First-principles data

orthorhombic K1 N1 O1 (001) (space group Imm2)
functional: r²SCAN+rVV10
surface energy: 0.15 J/m²

orthorhombic TiFeAl intermetallic (space group Cmcm), (011) face
functional: GGA-PBEsol
surface energy: 2.15 J/m²

trigonal N2 S1 Ti2 (0001) (space group P-3m1)
functional: r²SCAN
surface energy: 0.70 J/m²

CoS2 (space group P-3m1), (0001) surface, no spin
functional: r²SCAN+rVV10
surface energy: 0.42 J/m²